DFT results

| Formula | Theory | Unrelaxed work of separation [J/m²] | Spacing [Å] | Work function of the contact [eV] | Change of vacuum level on adding the sheet [eV] |
|---|---|---|---|---|---|
| Cu (111)–1L MoSSe (Se side down) interface | r2SCAN+rVV10 | 0.863 | 2.50 | 5.02 | 0.0229 |